DFT results

crystal, space group, method, absorption of a small sphere in water (400 to 700 nm) [μm²/μm³], absorption of a small sphere in water (700 to 1350 nm) [μm²/μm³]
Ir2HfSn, No. 194, r²SCAN, 10, 7.3
Y3In2Al, No. 123, r²SCAN, 13, 3.5
BaCa3Au4, No. 123, r²SCAN, 32, 8.5
ReB2-type RuB2, -, r²SCAN, 11, 5.3
NbPdAuZn, No. 99, r²SCAN, 18, 4.2
Ca3AlSi3, No. 12, r²SCAN, 12, 6.1
ErCuPb, No. 186, r²SCAN, 12, 2.6
ScZrPt4Si2, No. 38, r²SCAN, 9.8, 3.9
Y2Cu12Al5, R-3m, r²SCAN, 24, 3.3
Sr2Pd4SnSb3, No. 115, r²SCAN, 32, 6.4
Pd3Au2Zn, No. 65, r²SCAN, 20, 4.9
Hf4BN3, No. 221, r²SCAN, 29, 8.0